Simulation summary

Crystal; Symmetry; System; Theory; Remark; Result
Ru4RhAl5; P4/mmm; -; r2SCAN+rVV10; -; volume 13 Å³/atom
Lu3Ag2Al; P-3m1; on the lattice of Y3Ag2Al; r²SCAN; -; electron-phonon resistivity at 300 K 38 μΩ-cm
karelianite (V2O3); -; uniaxial [0001] strain of +2.4%, laterally clamped; PBEsol; "doubtful; without LO-TO splitting"; highest Γ-point phonon frequency 598 cm^-1
orthorhombic Ti2Ir3RhSn2; C222; -; r²SCAN; -; "mass per unit volume 13.41 g/cm³; average distance from each atom to its closest neighbor 2.753 angstrom; a-axis lattice constant 5.810 angstrom; b 7.430 angstrom; unit cell dimension c 5.810 angstrom; average bond length from Rh to its 12 closest atoms 2.815 angstrom"
tetragonal Y2RuZn; P4/mmm; -; HSE06; -; "C33 107.2 GPa; C44 42.18 GPa; Voigt-Reuss-Hill Poisson ratio ν_VRH 0.276; polycrystalline longitudinal sound velocity 4.544 km s⁻¹; aggregate shear-wave velocity VS 2.526 km s⁻¹; Debye temperature from elastic wave velocities 302.3 K"
orthorhombic Al2In2N2PAs; Pmm2; -1% (100) biaxial strain; r²SCAN; without LO-TO splitting; highest Γ-point phonon frequency 589 cm^-1
SrZn2; P4/nmm; -; r²SCAN; -; "mass per unit volume 4.900 g/cm³; average distance from each atom to its closest neighbor 2.834 angstrom; a-axis lattice constant 4.474 angstrom; unit cell dimension c 7.393 angstrom; average distance from the Zn site to its 4 nearest neighbors 2.613 angstrom"
ScGaAl2N4; Cm; -; PBEsol; -; orientationally averaged refractive index in the long-wavelength limit 2.362
double perovskite Sr2AlTaO6; -; under uniaxial strain of -2.4% in the [001] direction; HSE06+BSE; -; "lowest direct exciton binding energy 0.590 eV; n(589 nm) with excitonic effects 2.114"
trigonal Cu2NiO2; P-3m1; -; WC; -; enthalpy of formation -0.5 eV/atom
cubic HgYAuGa; F-43m; -; PET-OMat-S (machine-learned potential); -; lowest ω_opt(Γ) (< 0 if imaginary) 76.63 cm^-1
trigonal Al6P4AsSb; P3m1; -; PET-OMAD-S (machine-learned potential); -; "modulus of rigidity (Hill average) 31.78 GPa; E_VRH 83.20 GPa; C11 119.0 GPa; C12 54.64 GPa; C13 40.93 GPa; C33 143.2 GPa"
tetragonal Al2BP3; I-4m2; -; LDA; -; enthalpy of formation -0.3 eV/atom
CaAg2Se4; I41/a; -; LDA; -; theoretical electronic band gap 0.0 eV
tetragonal KSr2AsO; P4/mmm; -; HSE12s; -; theoretical electronic band gap 1.3 eV
tetragonal MgSeO4; I-4; -; PBE0+SOC; -; theoretical minimum direct band gap 7.068 eV